Simulation summary

compound & case & functional & remark & shortest Rh–Rh bond length [angstrom] & maximum Rh–Rh bond length [angstrom] & interatomic distance of the Rh-C bond (substrate to adsorbate) [angstrom] & interatomic distance of the Rh-W bond (substrate to adsorbate) [angstrom] \\
\hline
uncovered (111) face of rhodium & surface Rh atom (bonded to 9 Rh, and to C and W of the adsorbate; 0.2 Å above the adsorbate-free surface's top heavy atom; one of 2 alike) beside reacted W(CO)6 (split into C4O4W (on Rh) and 2 × CO (on Rh)), surface concentration Γ = 1.01 nm⁻² & r2SCAN+rVV10 & other products may be lower & 2.62 & 2.82 & 2.05 & 3.15 \\